## H at the Cu(111)/Mo(110) coincidence interface, most stable site, one solute atom per 1.11 nm², matched at 10:8 surface cells, rotated by 5.3°, Mo strained by 0.3% and -1.7%
r²SCAN results
remark: an idealized interface, with no sites tried inside the Mo
minimum H-Cu distance from the solute: 1.92 Å
minimum H-Mo distance from the solute: 1.94 Å
QTAIM charge of the H solute: -0.41 e
V_Voronoi of the H solute: 7.6 Å3